* (101) face of α-cristobalite (SiO2) bearing 4.9 NH2 groups per square nanometer, inhibitor layer of butanethiol (bound by BuSH + NH2* → C4H9S* + NH3), 1.63 nm² surface unit cell: ωB97M-V//r2SCAN+rVV10 (remark: r2SCAN+rVV10 missed its lab check on layers' densities and losses; the slab has a lower form; this layer may not form) differential adsorption reaction energy per molecule, 0 → 0.6 molecules/nm² (negative = exothermic) -0.21 eV, differential adsorption reaction energy per molecule, 0.6 → 1.2 molecules/nm² (negative = exothermic) -0.24 eV, differential adsorption reaction energy per molecule, 1.2 → 1.8 molecules/nm² (negative = exothermic) -0.27 eV, differential adsorption reaction energy per molecule, 1.8 → 2.5 molecules/nm² (negative = exothermic) -0.14 eV, differential adsorption reaction energy per molecule, 2.5 → 3.1 molecules/nm² (negative = exothermic) -0.24 eV, differential adsorption reaction energy per molecule, 3.1 → 3.7 molecules/nm² (negative = exothermic) -0.35 eV
* bare Ta(110) surface, ordered monolayer of the phosphonic acid C12H27O3P (R-PO(OH)2 → RPO3H* + ½ H2, R = dodecyl): optB88-vdW on rev-vdW-DF2 geometries (remark: not checked against measurements; a small difference, which magnifies errors) reaction energy ΔEr per molecule inserted into the monolayer (from 3.72 to 4.35 molecules/nm², negative if downhill) -5.8 eV, reaction energy ΔEr per molecule inserted into the monolayer (from 4.35 to 5.21 molecules/nm², negative if downhill) -3.5 eV
* bare W(110) surface, ordered monolayer of the carboxylic acid C13H26O2 (R-COOH → RCOO* + ½ H2, R = dodecyl): optB88-vdW on rev-vdW-DF2 geometries (remark: not checked against measurements; a small difference, which magnifies errors) reaction energy ΔEr per molecule inserted into the monolayer (from 4.04 to 4.72 molecules/nm², negative if downhill) -4.0 eV
* amorphous Al2O3 with 7.2 OH per nm², inhibitor layer of pyrrole (bound by pyrrole + OH* → C4H4N* + H2O), 1.11 nm² cell: rev-vdW-DF2//r2SCAN+rVV10 (remark: r2SCAN+rVV10 missed its lab check on layers' densities and losses; one patch of a glass that a learned potential made; sensitive to the site; the slab has a lower form; this layer may not form) differential adsorption reaction energy per molecule, 0 → 0.9 molecules/nm² (negative = exothermic) 0.14 eV, differential adsorption reaction energy per molecule, 0.9 → 1.8 molecules/nm² (negative = exothermic) 0.20 eV, differential adsorption reaction energy per molecule, 1.8 → 2.7 molecules/nm² (negative = exothermic) 0.30 eV, differential adsorption reaction energy per molecule, 2.7 → 3.6 molecules/nm² (negative = exothermic) 0.81 eV
* bare Cu(100) surface, ordered monolayer of the phosphonic acid C8H19O3P (R-PO(OH)2 → RPO3H* + ½ H2, R = octyl): BEEF-vdW on rev-vdW-DF2 geometries (remark: not checked against measurements; a small difference, which magnifies errors; at one density or more, a proton has passed between the heads, so the equation gives their average form) reaction energy ΔEr per molecule inserted into the monolayer (from 4.51 to 5.26 molecules/nm², negative if downhill) -1.0 eV
* bare rutile SnO2(110), ordered monolayer of the thiol C8H18S (R-SH → RS* + H*, R = octyl, H* on a surface anion): optB88-vdW on rev-vdW-DF2 geometries (remark: not checked against measurements; sensitive to the slab's thickness; a small difference, which magnifies errors) reaction energy ΔEr per molecule inserted into the monolayer (from 2.33 to 3.11 molecules/nm², negative if downhill) -2.3 eV
* bare Pt(111), inhibitor layer of acetylacetone (enol) (bound by Hacac → C5H7O2* + ½ H2), 1.67 nm² cell: rev-vdW-DF2//r2SCAN+rVV10 (remark: r2SCAN+rVV10 missed its lab check on layers' densities and losses; the first product reacted further) differential adsorption reaction energy per molecule, 0 → 0.6 molecules/nm² (negative = exothermic) -1.03 eV, differential adsorption reaction energy per molecule, 0.6 → 1.2 molecules/nm² (negative = exothermic) -1.00 eV, differential adsorption reaction energy per molecule, 1.2 → 1.8 molecules/nm² (negative = exothermic) -0.92 eV, differential adsorption reaction energy per molecule, 1.8 → 2.4 molecules/nm² (negative = exothermic) -0.68 eV, differential adsorption reaction energy per molecule, 2.4 → 3 molecules/nm² (negative = exothermic) -0.10 eV
* clean Mo(110) surface, inhibitor layer of pyridine (bound by pyridine → C5H4N* + ½ H2), 1.54 nm² surface unit cell: RPBE//r2SCAN+rVV10 (remark: r2SCAN+rVV10 missed its lab check on layers' densities and losses) differential adsorption reaction energy per molecule, 3.9 → 4.6 molecules/nm² (negative = exothermic) 1.28 eV, differential adsorption reaction energy per molecule, 4.6 → 5.2 molecules/nm² (negative = exothermic) 2.30 eV
* clean Cu2O(111) surface, ordered monolayer of the phosphonic acid C12H11O3P (R-PO(OH)2 → RPO3H* + H*, R = biphenyl-4-yl, H* on a surface anion): rev-vdW-DF2 (remark: not checked against measurements; a non-stoichiometric surface may be more stable; a small difference, which magnifies errors; at one density or more, not every molecule is bonded to the surface; at one density or more, protons moved, so the layer isn't quite the equation's product; at one density or more, includes a rearrangement of the surface) reaction energy ΔEr per molecule inserted into the monolayer (from 3.23 to 4.84 molecules/nm², negative if downhill) -2.0 eV
* clean monoclinic WO3(001), ordered monolayer of the carboxylic acid C11H5F17O2 (R-COOH → RCOO* + H*, R = 1H,1H,2H,2H-perfluorodecyl, H* on a surface anion): optB88-vdW on rev-vdW-DF2 geometries (remark: not checked against measurements; a small difference, which magnifies errors; at one density or more, protons moved, so the layer isn't quite the equation's product) reaction energy ΔEr per molecule inserted into the monolayer (from 1.84 to 3.69 molecules/nm², negative if downhill) -2.7 eV
* bare amorphous HfO2, inhibitor layer of aniline (bound by aniline → C6H6N* + H*), 1.19 nm² cell: rev-vdW-DF2//r2SCAN+rVV10 (remark: r2SCAN+rVV10 missed its lab check on layers' densities and losses; one patch of a glass that a learned potential made) differential adsorption reaction energy per molecule, 0 → 0.8 molecules/nm² (negative = exothermic) -1.72 eV, differential adsorption reaction energy per molecule, 0.8 → 1.7 molecules/nm² (negative = exothermic) -1.80 eV, differential adsorption reaction energy per molecule, 1.7 → 2.5 molecules/nm² (negative = exothermic) -0.79 eV
* amorphous Si3N4 with 4.3 NH2 and 4.3 NH per nm², inhibitor layer of imidazole (bound by imidazole → C3H3N2* + H*, opening a bond of the surface), 1.16 nm² cell: ωB97M-V//r2SCAN+rVV10 (remark: r2SCAN+rVV10 missed its lab check on layers' densities and losses; one more molecule would fit; one patch of a glass that a learned potential made; sensitive to the site; the slab has a lower form; this layer may not form) differential adsorption reaction energy per molecule, 0.9 → 1.7 molecules/nm² (negative = exothermic) -1.28 eV, differential adsorption reaction energy per molecule, 1.7 → 2.6 molecules/nm² (negative = exothermic) -0.26 eV
* clean Ru(0001) surface, inhibitor layer of 2,2,6,6-tetramethyl-3,5-heptanedione (enol) (bound by Hthd → C11H19O2* + ½ H2), 1.57 nm² surface unit cell: RPBE//r2SCAN+rVV10 (remark: r2SCAN+rVV10 missed its lab check on layers' densities and losses) differential adsorption reaction energy per molecule, 0 → 0.6 molecules/nm² (negative = exothermic) 1.03 eV, differential adsorption reaction energy per molecule, 0.6 → 1.3 molecules/nm² (negative = exothermic) 1.34 eV, differential adsorption reaction energy per molecule, 1.3 → 1.9 molecules/nm² (negative = exothermic) 3.47 eV, differential adsorption reaction energy per molecule, 1.9 → 2.5 molecules/nm² (negative = exothermic) 3.44 eV
* bare anatase TiO2(101), ordered monolayer of the carboxylic acid C11H5F17O2 (R-COOH → RCOO* + H*, R = 1H,1H,2H,2H-perfluorodecyl, H* on a surface anion): rev-vdW-DF2 (remark: not checked against measurements; a small difference, which magnifies errors) reaction energy ΔEr per molecule inserted into the monolayer (from 2.07 to 2.58 molecules/nm², negative if downhill) -2.1 eV, reaction energy ΔEr per molecule inserted into the monolayer (from 2.58 to 3.45 molecules/nm², negative if downhill) -1.7 eV
* wurtzite CoO(0001) with 5.7 bridging OH per nm² (a model of cobalt's native oxide), inhibitor layer of butanethiol (bound by BuSH + OH* → C4H9S* + H2O), 1.40 nm² cell: optB88-vdW//r2SCAN+rVV10 (remark: r2SCAN+rVV10 missed its lab check on layers' densities and losses; this method nearly closes the oxide's gap) differential adsorption reaction energy per molecule, 4.3 → 5 molecules/nm² (negative = exothermic) -1.74 eV, differential adsorption reaction energy per molecule, 5 → 5.7 molecules/nm² (negative = exothermic) -1.21 eV
* bare wurtzite ZnO(10-10), ordered monolayer of the phosphonic acid C18H39O3P (R-PO(OH)2 → RPO3H* + H*, R = octadecyl, H* on a surface anion): BEEF-vdW on rev-vdW-DF2 geometries (remark: not checked against measurements; a small difference, which magnifies errors; at one density or more, protons moved, so the layer isn't quite the equation's product) reaction energy ΔEr per molecule inserted into the monolayer (from 2.39 to 2.98 molecules/nm², negative if downhill) -2.6 eV
* clean monoclinic ZrO2(-111), ordered monolayer of the carboxylic acid C19H38O2 (R-COOH → RCOO* + H*, R = octadecyl, H* on a surface anion): rev-vdW-DF2 (remark: not checked against measurements; a small difference, which magnifies errors) reaction energy ΔEr per molecule inserted into the monolayer (from 2.25 to 4.51 molecules/nm², negative if downhill) -3.0 eV